CN/Ti5Si3(0001), Si/Ti-terminated surface (1.44 nm² cell) was studied in optB88-vdW//rev-vdW-DF2 (remark: not checked against measurements; the surface itself rearranges; at best metastable in rev-vdW-DF2; its magnetic state may differ from rev-vdW-DF2's; the program warned about an electronic state), where its average formation energy ΔE_form per adsorbed species at 9.7 adsorbates/nm², with gaseous CH4, NH3 and H2 as references equals 1.89 eV.

An ordered monolayer of the phosphonic acid C4H11O3P (R-PO(OH)2 → RPO3H* + ½ H2, R = butyl) on (111) face of bare copper was studied in rev-vdW-DF2 (remark: not checked against measurements; a small difference, which magnifies errors), where its energy change per molecule added on taking the packing density from 3.64 to 4.55 per nm² (negative if energy is released) equals -1.9 eV and its energy change per molecule added on taking the packing density from 4.55 to 5.21 per nm² (negative if energy is released) equals -1.0 eV.

Within ωB97M-V//r²SCAN+rVV10, the reaction O-H* + Hf(OtBu)4 → O-Hf(OtBu)3* + tBuOH (Hf(OtBu)4 = tetrakis(tert-butoxo)hafnium) at a full inhibitor layer of butylphosphonic acid (bound by BuPO3H2 + OH* → PC4H10O3* + H2O; 3.3 per nm²), less one molecule per cell, on amorphous HfO2 with 6.7 OH/nm² (1.19 nm² cell) (remark: not checked against measurements; a surface atom is drawn up, over an unknown barrier; an unconfirmed saddle; one patch of a glass that a learned potential made) is found to have an apparent barrier (transition state vs. separated reactants) of -0.43 eV and an increase in TS energy caused by the inhibitor, relative to the uninhibited surface, each at its best site of 1.69 eV.

V_Ti in TiSi (space group Pnma) was studied in r2SCAN, where its point-defect relaxation volume from a 192-site supercell calculation equals -2.1 Å³ and its minimum distance between the vacant lattice site and Si equals 2.45 angstrom.

the conversion of adsorbed CNC(CH3)NC and adsorbed oxygen into adsorbed CNC(CH2)NC and adsorbed OH on Co(0001) was studied in harmonic transition-state theory on rev-vdW-DF2 (remark: this method missed its lab check on barriers), where its log10 of the forward rate constant in s⁻¹ at 200 °C, per site at unit coverages equals -1.0, its log10 of the forward rate constant in s⁻¹ at 300 °C, per site at unit coverages equals 1.2, its log10 of the forward rate constant in s⁻¹ at 400 °C, per site at unit coverages equals 2.8 and its log10 of the reverse rate constant in s⁻¹ at 300 °C, per site at unit coverages equals 9.2.

Within transition-state theory on rev-vdW-DF2//r²SCAN+rVV10, tetrakis(dimethylamido)hafnium adsorbed on a full inhibitor layer of butanethiol (bound by BuSH → C4H9S* + ½ H2; 5.4 per nm²) on bare platinum(111) (1.67 nm² cell, gas at 10 Pa) (remark: not checked against measurements; with estimated vibrations) is found to have a log10 θeq of the intact molecule at 250 °C, neglecting reactions of -11.1.

Within PBE0-D3(BJ)//ωB97X-D3(BJ), the protolytic ligand substitution of TiI4(g) with (CH3)3CNH2(g) that produces Ti((CH3)3CNH)I3(g) and releases HI(g) (remark: the same calculation in ωB97M-V missed its lab check on activation energies) is found to have a ΔH‡(298 K) relative to separated reactants on the singlet surface of 32.9 kJ/mol.

Na_i in rock salt MgO was studied in HSE06, where its nearest-neighbor Na-O distance (charge state +1) equals 1.95 angstrom.

Within DD-RSH-CAM, Pd_In in ZB InP (remark: less sure for a partly filled d or f shell) is found to have a (0/1+) thermodynamic transition level above the valence band edge of 0.27 eV, a donor ionization energy (0/1+) of 1.18 eV, an acceptor ionization energy (1−/0) of 0.56 eV and a (1−/0) thermodynamic transition level below the conduction band edge of 0.89 eV.

a shorted capacitor of wurtzite Al0.75Y0.25N (0001) between N-ended NbN(111) electrodes (8 cation planes thick, ordered alloy with zigzag chains of the rarer cation, rock-salt NbN strained to fit the film, abrupt single-domain model) was studied in r²SCAN+rVV10 (remark: this method missed its lab check; the electrode is strained by up to 7.4%; an electrode reconstructed; includes any change in the interface's bonding), where its ferroelectric modulation of the electron barrier height (polarisation away from minus towards the electrode) equals 0.28 eV, its thick-film-scaled ΔΦB for electrons (P away from electrode − P toward electrode) equals 0.29 eV and its effective screening length equals 0.011 angstrom.

a short-circuited metal-insulator-metal stack (metal: Pt(111), insulator: wurtzite Al0.67Sc0.33N(0001)) (8 cation planes thick, ordered alloy with zigzag chains of the rarer cation, fcc Pt strained to fit the film, single domain, with 1 N added for each outermost cation at its top interface, at the bottom electrode) was studied in TASK on r²SCAN+rVV10 geometries (remark: the same calculation in r2SCAN+rVV10 missed its lab check; an interface reacted; includes any change in the interface's bonding), where its ferroelectric modulation of the electron barrier height (polarisation away from minus towards the electrode) equals -0.39 eV.

Within ωB97M-V//ωB97X-D3(BJ), the electron-induced dipolar dissociation of gaseous C2H3Cl into CHCl⁺ and CH2⁻ (parent molecule: chloroethylene) (remark: not checked against measurements) is found to have a minimum energy thermochemically required for the reaction at 0 K of 15.51 eV.